First-principles data

Formula & Symmetry & System & Functional & Remark & E_surf [J/m^2] \\
\hline
monoclinic TlMgB5O10 & P21/c, no. 14 & (11-1) surface & r2SCAN & - & 0.89 \\
Al2AsP & Pmc21 & (100) surface & r2SCAN & - & 0.85 \\
CuZnScO3 & R3m & (10-11) surface & r2SCAN & may be polar & 1.22 \\
monoclinic VP2O7 & C2/c, no. 15 & (20-1) surface & r2SCAN & - & 0.79 \\
orthorhombic Zr2NbGe2 & Immm, no. 71 & (110) surface & r2SCAN & - & 1.33 \\
hexagonal Be2SiC2 & P63cm, no. 185 & (0001) surface & r2SCAN & may be polar & 1.54 \\
LaZn2Ga4 & P-4m2 & (111) surface & PBEsol & - & 0.82 \\
monoclinic SnTaWO7 & P21/m, no. 11 & (001) surface & r2SCAN & perhaps lowered by a distortion & 0.13 \\